[GGA-PBEsol] C substituting for Si at the (113) twin boundary in C54 TiSi2, one solute atom per 0.72 nm², with a the shortest axis and c the longest (remark: not checked against measurements; the solute relaxes over 1 Å off that site): minimum segregation energy over all sites, relative to a substitutional site in bulk TiSi₂ (negative if bound) = -1.90 eV